We ran LAK with a full core hole on r2SCAN geometries on an O atom (neighbours Ga at 1.86 Å (which has 4 O), Zn at 2.01 Å (3 O), Zn at 2.04 Å (4 O), In at 2.56 Å (6 O); 2.45 Å from the defect) at an O vacancy (charge +2; the missing O was bonded to 2 Ga and 2 Zn; nearest metals Zn at 2.1 Å, Ga at 2.3 Å, Ga at 2.4 Å, Zn at 2.4 Å and Ga at 2.9 Å) in low-density amorphous InGaZnO₄ (5.53 g/cm³) (broadening of 1 eV, energy axis shifted so the ZnO peak matches experiment) (remark: such values missed their lab check; a learned potential made the glass) and found that its onset energy of the oxygen K-edge NEXAFS spectrum at the 0.25 Mb level is 531.46 eV, its centroid energy of the O K-edge absorption spectrum between 528 and 548 eV is 538.33 eV, its O K-edge NEXAFS peak position (1st of 2) is 534.4 eV and its O K-edge XAS peak position (peak 2 of 2) is 539.2 eV.